crystal; symmetry; system; functional; remark; result
Au₂TaSe; R3̄m, #166; -; GGA-PBEsol; -; "density 13.66 g/cm3; ⟨dNN⟩ 2.697 angstrom; a-axis lattice constant 3.635 angstrom; unit-cell parameter c 20.84 angstrom; average of the 6 shortest interatomic distances from the Ta site 2.669 angstrom"
KHSe; P21/m; -; PET-MAD-S 1.6 (machine-learned potential); doubtful: it relaxed to a cell whose proportions differ from the given one's by over 8%; atomic volume 25.7 Å3/atom
ScTa₅; Cm, #8; at 1 GPa; optPBE-vdW; -; near-Fermi-level density of states (DOS, window half-width ≈ 0.2 eV) 1.131 states/eV per atom
ZnTeSe₂; C2/m, #12; -; r2SCAN+D3(BJ); -; near-Fermi-level density of states (DOS, window half-width ≈ 0.2 eV) 0.100 states/eV per atom